VTaGe4 in Pmc21, -1% uniaxial strain along [001] by r2SCAN meta-GGA => unit-cell parameter a 3.466 Å, cell parameter along the b axis 8.744 Å, c 6.318 Å, D_calc 9.061 g/cc, average distance from each atom to its closest neighbor 2.587 Å, d_min(Ta–first shell) 2.678 Å